At the SevenNet-l3i5 (machine-learned potential) level, Li₂NbO₆Ta [#148] (-0.75% uniaxial strain along [1-100]) shows a ΔE vs. the undeformed cell of 0.375 meV atom⁻¹ and a uniaxial stress σ (positive in tension) of -1.457 GPa. According to MACE-MPA-0 (machine-learned potential), Al₂AsP [#160] (+0.5% uniaxial strain along [0001]) has a ΔE vs. the undeformed cell of 0.228 meV atom⁻¹ and a uniaxial stress σ (positive in tension) of 0.667 GPa. According to DFT-r2SCAN, NbO₁₀Ta₂V [#6] (+3% uniaxial strain along [100], other dimensions held) has a ΔE vs. the undeformed cell of 7.560 meV atom⁻¹ and a uniaxial stress σ (positive in tension) of 5.761 GPa. According to MACE-MPA-0+D3(BJ) (machine-learned potential), BrClN₂Ti₂ [#25] (-0.75% biaxial strain in the (001) plane) has a ΔE vs. the undeformed cell of 1.250 meV atom⁻¹ and a mean in-plane stress (negative in compression) of -1.545 GPa. According to PET-OMat-S (machine-learned potential), AsTi [#194] (-1% biaxial strain in the (0001) plane) has a ΔE vs. the undeformed cell of 1.764 meV atom⁻¹ and a mean in-plane stress (negative in compression) of -1.633 GPa. According to non-SCC DFTB (tight binding), low quartz (O₂Si) (+3% uniaxial strain along [1-100]) has a ΔE vs. the undeformed cell of 2.228 meV atom⁻¹ and a uniaxial stress σ (positive in tension) of 2.012 GPa. According to Stillinger-Weber (force field), Cd3HgS2Se2 [Pmm2] (+1.5% biaxial strain in the (100) plane) has a ΔE vs. the undeformed cell of 4.287 meV atom⁻¹ and a mean in-plane stress (negative in compression) of 1.701 GPa. According to PET-OMat-S (machine-learned potential), Al₂As₂BiIn₂Sb [#25] (-2% uniaxial strain along [010]) has a ΔE vs. the undeformed cell of 2.388 meV atom⁻¹ and a uniaxial stress σ (positive in tension) of -1.247 GPa. According to MACE-MPA-0 (machine-learned potential), Cd₃MgSSe₃ [#160] (+1.8% shear strain between [1-100] and [11-20]) has a ΔE vs. the undeformed cell of 0.488 meV atom⁻¹ and a shearing stress (τ) of 0.306 GPa. At the PET-OMat-S (machine-learned potential) level, Mn3S2Se [I-4m2] (-3.6% biaxial strain in the (001) plane, other dimensions held) (remark: not the ground state) shows a ΔE vs. the undeformed cell of 19.17 meV atom⁻¹ and a mean in-plane stress (negative in compression) of -3.534 GPa. At the PET-OMAD-S (machine-learned potential) level, PtSi₂Zr [#26] (+2% uniaxial strain along [010], other dimensions held) shows a ΔE vs. the undeformed cell of 5.615 meV atom⁻¹ and a uniaxial stress σ (positive in tension) of 5.429 GPa. At the PET-OMat-S (machine-learned potential) level, GeHf₅N₈ [#82] (-1% biaxial strain in the (001) plane) shows a ΔE vs. the undeformed cell of 2.059 meV atom⁻¹ and a mean in-plane stress (negative in compression) of -2.268 GPa. At the CHGNet 0.3.0 (machine-learned potential) level, IrCoAl2 [P4/mmm] (+1.6% uniaxial strain along [100]) shows a ΔE vs. the undeformed cell of 1.057 meV atom⁻¹ and a uniaxial stress σ (positive in tension) of 1.719 GPa. At the r²SCAN+D4 level, wurtzite AlAs [#186] (-3.6% uniaxial strain along [11-20]) shows a ΔE vs. the undeformed cell of 11.73 meV atom⁻¹ and a uniaxial stress σ (positive in tension) of -4.674 GPa. At the EAM (force field) level, CoCuNi [#107] (+2% biaxial strain in the (100) plane, other dimensions held) shows a ΔE vs. the undeformed cell of 9.407 meV atom⁻¹ and a mean in-plane stress (negative in compression) of 6.163 GPa. At the DFT-PBE level, As₂Ga₃Sb [#8] (-0.8% uniaxial strain along [001]) shows a ΔE vs. the undeformed cell of 0.498 meV atom⁻¹ and a uniaxial stress σ (positive in tension) of -0.728 GPa. According to DFT-PBE, CuIn₄ [#139] (+2% uniaxial strain along [001]) (remark: doubtful) has a ΔE vs. the undeformed cell of 0.412 meV atom⁻¹. According to MACE-MPA-0 (machine-learned potential), Bi₄ClO₄P [#12] (-3% biaxial strain in the (001) plane, other dimensions held) has a ΔE vs. the undeformed cell of 16.46 meV atom⁻¹ and a mean in-plane stress (negative in compression) of -4.712 GPa. At the PBE+D3(BJ) level, As₂Se₃ [#12] (+1% uniaxial strain along [001]) shows a ΔE vs. the undeformed cell of 0.322 meV atom⁻¹ and a uniaxial stress σ (positive in tension) of 0.483 GPa. According to PET-MAD-S 1.6 (machine-learned potential), HfSi₄Ti₂W [#6] (-0.8% uniaxial strain along [100]) has a ΔE vs. the undeformed cell of 0.825 meV atom⁻¹ and a uniaxial stress σ (positive in tension) of -2.241 GPa. According to rigid-ion Morse (force field), Ba₂O₉SrTi₃ [#156] (+2% uniaxial strain along [1-100], other dimensions held) (remark: doubtful) has a ΔE vs. the undeformed cell of 4.743 meV atom⁻¹ and a uniaxial stress σ (positive in tension) of 5.872 GPa. According to MACE-MPA-0+D3(BJ) (machine-learned potential), GaIn₂O₆Sc [#146] (-2.4% uniaxial strain along [11-20], other dimensions held) has a ΔE vs. the undeformed cell of 6.270 meV atom⁻¹ and a uniaxial stress σ (positive in tension) of -7.180 GPa. According to DFT-PBE, FLi₂ [#164] (+1.6% uniaxial strain along [11-20], other dimensions held) has a ΔE vs. the undeformed cell of 0.704 meV atom⁻¹ and a uniaxial stress σ (positive in tension) of 1.105 GPa. At the PET-OMAD-S (machine-learned potential) level, NbO₁₀Ta₃ [#6] (-2.4% biaxial strain in the (001) plane) shows a ΔE vs. the undeformed cell of 11.64 meV atom⁻¹ and a mean in-plane stress (negative in compression) of -4.554 GPa. According to DFT-PBEsol, beta-NNbO (+1.5% biaxial strain in the (001) plane) has a ΔE vs. the undeformed cell of 6.803 meV atom⁻¹ and a mean in-plane stress (negative in compression) of 7.073 GPa. At the DFT-r2SCAN level, LiBiTiSnO6 [R3] (+1.5% uniaxial strain along [11-20]) shows a ΔE vs. the undeformed cell of 0.205 meV atom⁻¹ and a uniaxial stress σ (positive in tension) of 0.471 GPa. At the SevenNet-l3i5 (machine-learned potential) level, AlInPSb [#160] (+1% biaxial strain in the (0001) plane) shows a ΔE vs. the undeformed cell of 1.707 meV atom⁻¹ and a mean in-plane stress (negative in compression) of 0.953 GPa. At the BLYP level, SrZrN2 [R-3m] (-2.4% biaxial strain in the (0001) plane) shows a ΔE vs. the undeformed cell of 19.66 meV atom⁻¹ and a mean in-plane stress (negative in compression) of -8.937 GPa. According to DFT-PBEsol, a sheet of PtPI (+1% biaxial strain in its plane) has a ΔE vs. the undeformed cell of 1.817 meV atom⁻¹ and a mean in-plane stress (σxx + σyy)/2 (negative in compression) of 0.772 N/m. According to MACE-MPA-0 (machine-learned potential), In2GaAlO6 [P-6m2] (+2% biaxial strain in the (0001) plane) has a ΔE vs. the undeformed cell of 7.985 meV atom⁻¹ and a mean in-plane stress (negative in compression) of 5.283 GPa. According to PET-OMAD-S+D3(BJ) (machine-learned potential), La₂O₈SbTa [#8] (+1% biaxial strain in the (010) plane) has a ΔE vs. the undeformed cell of 1.683 meV atom⁻¹ and a mean in-plane stress (negative in compression) of 1.841 GPa. According to PET-OMat-S (machine-learned potential), Ge₂NiPt₃Si₂ [#6] (-3% biaxial strain in the (001) plane) has a ΔE vs. the undeformed cell of 20.27 meV atom⁻¹ and a mean in-plane stress (negative in compression) of -7.138 GPa.